Simulation summary

## Pd9AgSn2 (#123)
r²SCAN+SOC results
DOS near EF (about ±0.4 eV): 0.714 states/eV per atom

## Ca2Ir5B4 (Fmmm)
HISS results
DOS near EF (about ±0.4 eV): 0.226 states/eV per atom

## Hf5CuPb3 (#193), indium substitutional on lead, 1 out of 12
SG4 results
DOS near EF (about ±0.4 eV): 0.744 states/eV per atom

## Pu4SeS3 (Pm-3m), neutral Pu vacancy (next to 6 S), 32-atom cell
DFT-LDA results
DOS near EF (about ±0.4 eV): 2.776 states/eV per atom
degree of spin polarisation around EF: 88.73 %
total spin magnetic moment of the cell: 81.98 μB
highest spin moment of any atom: 4.822 μB

## Sc3RhPt3 (#148), zirconium substitutional on scandium, 16.7% Zr doping
r2SCAN meta-GGA results
DOS near EF (about ±0.4 eV): 0.481 states/eV per atom

## Sc3C2Sb (#194), neutral scandium-on-antimony antisite defect, 36-atom supercell
HSE06 hybrid DFT results
DOS near EF (about ±0.4 eV): 0.325 states/eV per atom

## ordered Ta0.625Nb0.375C (#123), lead substitutional on tantalum (site 2 of 2), 1 out of 10
r²SCAN+SOC results
DOS near EF (about ±0.4 eV): 0.322 states/eV per atom

## Nb2Pd (#129), hafnium substitutional on niobium (next to 13 Nb and 1 Pd), 1 out of 16
HISS results
DOS near EF (about ±0.4 eV): 0.651 states/eV per atom

## CaAg2Si2 (#139), neutral calcium vacancy, 25-atom supercell
TASK results
DOS near EF (about ±0.4 eV): 0.319 states/eV per atom

## La8AuZn2 (P-1), neutral Au-on-Zn antisite, 33-atom cell
HSE06 hybrid DFT results
DOS near EF (about ±0.4 eV): 0.862 states/eV per atom

## La2CuZn4Al3 (#115)
r2SCAN meta-GGA results
DOS near EF (about ±0.4 eV): 0.455 states/eV per atom

## Zr3AlC2 MAX phase (#194), palladium substitutional on aluminum, 1 out of 6
HSE06 hybrid DFT results
DOS near EF (about ±0.4 eV): 0.257 states/eV per atom

## Sr2TiTaO6 (#225), scandium substitutional on strontium, 1 out of 8
r²SCAN+SOC results
remark: doubtful: the cell's symmetry or starting geometry may have kept it from a lower structure
DOS near EF (about ±0.4 eV): 0.379 states/eV per atom

## TiAlNb2C4 (#2), neutral aluminum-on-niobium antisite defect, 32-atom supercell
DFT (PBEsol) results
DOS near EF (about ±0.4 eV): 0.211 states/eV per atom

## TaW2B4 (#71), neutral boron vacancy (9-fold site), 35-atom supercell
HISS results
DOS near EF (about ±0.4 eV): 0.228 states/eV per atom

## ScAg5 (P4/mmm), Au substituting for Ag (next to 10 Ag), 1 in 20
DFT (PBEsol) results
DOS near EF (about ±0.4 eV): 0.444 states/eV per atom

## Sc6Ir5Pt (#65), neutral scandium vacancy (next to 7 Ir, 1 Pt and 6 Sc), 36-atom supercell
HSE06 hybrid DFT results
DOS near EF (about ±0.4 eV): 0.252 states/eV per atom

## hexagonal Laves phase Be2W
rSCAN results
DOS near EF (about ±0.4 eV): 0.223 states/eV per atom

## Ba5As2 (#2), neutral barium vacancy (4-fold site), 28-atom supercell
DFT (PBEsol) results
DOS near EF (about ±0.4 eV): 0.965 states/eV per atom

## Ta3Cu (#223), zirconium substitutional on tantalum, 1 out of 24
HSE06 hybrid DFT results
DOS near EF (about ±0.4 eV): 0.924 states/eV per atom

## PuPt2 (#227)
DFT (PBEsol) results
DOS near EF (about ±0.4 eV): 2.228 states/eV per atom
degree of spin polarisation around EF: 79.44 %
highest spin moment of any atom: 4.966 μB

## WAlGe (#107)
HSE06 hybrid DFT results
DOS near EF (about ±0.4 eV): 0.342 states/eV per atom

## ScCoTiSi2 (#12)
r2SCAN meta-GGA results
DOS near EF (about ±0.4 eV): 0.588 states/eV per atom

## MoSi2-type Ti2Pd, niobium substitutional on titanium, 1 out of 18
r²SCAN+rVV10 results
DOS near EF (about ±0.4 eV): 0.707 states/eV per atom

## Hf5N4 (R-3m), Ti substituting for Hf (site 1 of 3), 1 in 20
MS-B86bl results
DOS near EF (about ±0.4 eV): 0.428 states/eV per atom

## ordered Pt3Ge1.5Si0.5 (#12)
DFT (PBEsol) results
DOS near EF (about ±0.4 eV): 0.354 states/eV per atom

## A15 V3Ge (Pm-3n), Si substituting for V, 1 in 24
HSE06 hybrid DFT results
DOS near EF (about ±0.4 eV): 0.620 states/eV per atom

## Fr2RuF6 (#164), neutral ruthenium self-interstitial, 27-atom supercell
r2SCAN meta-GGA results
DOS near EF (about ±0.4 eV): 0.317 states/eV per atom
degree of spin polarisation around EF: -58.33 %
total spin magnetic moment of the cell: 4.003 μB
highest spin moment of any atom: 1.211 μB

## ordered Hf0.25Zr0.75C (#166)
r2SCAN meta-GGA results
DOS near EF (about ±0.4 eV): 0.137 states/eV per atom

## Ta3W3Mo2 (Amm2), Ti substituting for Ta (next to 2 Mo, 2 Ta and 4 W), 1 in 12
DFT (PBEsol) results
DOS near EF (about ±0.4 eV): 0.627 states/eV per atom

## Ta5WMo6 (#71), neutral oxygen interstitial defect, 24-atom supercell
HSE06 hybrid DFT results
DOS near EF (about ±0.4 eV): 0.432 states/eV per atom

## Pd2Sn3 (P63/mmc), In substituting for Pd, 1 in 12
mBEEF results
DOS near EF (about ±0.4 eV): 0.367 states/eV per atom